DFT results

V2Os3 intermetallic in I4/mmm by DFT (PBEsol) → V/N 13.6 A^3/atom